DFT results

## C1 Cr1 N2 Ti2 (No. 42)
HSE results
volume per atom: 9.4 Å³ per atom

## Al1 Ga1 Ir4 Mn2 (No. 123)
DFT-LDA results
volume per atom: 13.2 Å³ per atom

## Ag2 Li1 Se4 Ta1 (No. 82)
r²SCAN results
volume per atom: 26.0 Å³ per atom

## Au1 Ba2 Ni1 Sb2 (No. 187)
MACE-MPA-0 (machine-learned potential) results
volume per atom: 29.9 Å³ per atom

## In2 Pb1 Se2 Te2 (No. 119)
MACE-MPA-0 (machine-learned potential) results
volume per atom: 32.1 Å³ per atom

## Bi1 K5 O5 (No. 12)
MACE-MPA-0 (machine-learned potential) results
volume per atom: 20.2 Å³ per atom

## Al1 Cu2 Ga4 In1 La2 (No. 25)
GGA-PBEsol results
volume per atom: 19.4 Å³ per atom

## Ag2 S4 Sn1 Zn1 (No. 111), P-42m site ordering, fraction of unlike pairs = 33%
PET-OMat-S (machine-learned potential) results
volume per atom: 24.2 Å³ per atom

## Hg1 Mg1 Se2 Te2 Zn2 (No. 1)
r²SCAN results
volume per atom: 28.1 Å³ per atom

## Sc4InGaN2 (P-6m2)
MACE-MPA-0 (machine-learned potential) results
volume per atom: 16.6 Å³ per atom

## Ga3 In5 Se4 Te4 (No. 156), under 6 GPa
rev-vdW-DF2 results
volume per atom: 26.7 Å³ per atom

## As4 Ge1 Sn1 Zn2 (No. 42)
r²SCAN results
volume per atom: 23.9 Å³ per atom